First-principles data

- HfCu2 (space group I4/mmm), spin-orbit: if heavy: the Boltzmann equation for a metal (on r2SCAN's electron-phonon coupling, with PBEsol's spin-orbit correction) phonon contribution to the electrical resistivity at 300 K 37.87 μΩ-cm, r2SCAN electron-phonon resistivity at 300 K in the lowest-resistivity direction, including any SOC correction 33.10 μΩ-cm, resistivity along the most resistive direction divided by that along the least resistive (r²SCAN, any spin-orbit correction included) 1.61, r2SCAN electron mean free path at 300 K, including any spin-orbit correction 7.5 nm, Drude relaxation time at 300 K (r2SCAN, with any spin-orbit correction) 14.4 fs, r2SCAN resistivity of a square wire of width 8 nm at 300 K, including any spin-orbit correction 52.8 μΩ-cm